Computed values

At the r²SCAN+rVV10 level, Fm-3m ThP(100) on Pm-3m NbIr3(100) shows a work of separation W_sep of 3.96 J m-2, a shortest nearest-neighbor distance across the interface of 2.49 Å and a contact potential difference (CPD) of -2.17 eV. According to r²SCAN+rVV10, orthorhombic GeAsSe (001)/tetragonal HgI2 (001) has a work of separation W_sep of 0.19 J m-2, a shortest nearest-neighbor distance across the interface of 3.73 Å and an interface dipole barrier of -0.09 eV.